First-principles data

Task: estimate the r2SCAN+rVV10 result for OH-covered am-Al2O3 in a rearranged geometry, with 1.8 × 10¹⁴ OH/cm² replaced by Cl (1.11 nm² cell) (remark: a rebuilt layer, which a real surface needn't reach; from a provisional projection; one patch of a glass that a learned potential made).
Answer: average Cl–Al ICOHP of added Cl bonded to 1 Al -6.97 eV and mean BO(Cl–Al) by ICOBI, added Cl bonded to 1 Al 0.79

Q: What does r2SCAN+rVV10 give for initially bare AlN(10-10), after adsorbing 8.6 Cl per nm² (0.93 nm² cell) (remark: a rebuilt layer, which a real surface needn't reach; from a provisional projection)?
A: The average Cl–Al ICOHP of added Cl bonded to 1 Al is -7.41 eV and the mean BO(Cl–Al) by ICOBI, added Cl bonded to 1 Al is 0.87.